Calculated properties

We ran rev-vdW-DF2 on the reaction Ir(EtCp)(cod)* + O* → Ir(cyclo[C(CHCH3)CHCHCHCH])(cod)* + OH* on Ir(211) (cod: 1,5-cyclooctadiene) (remark: a lower path, on which other bonds change too, may exist; the barrier may be far too high, as the path may not begin at the reactant's lowest pose) and found that its C-H distance in the transition state (breaking bond) is 1.43 Å, its H-O distance in the transition state (forming bond) is 1.23 Å, its magnitude of the transition state's imaginary frequency (rigid slab) is 1567 cm-1, its net Bader charge on the adsorbate in the transition state is -0.72 e and its zero-point correction to the forward barrier is -0.15 eV.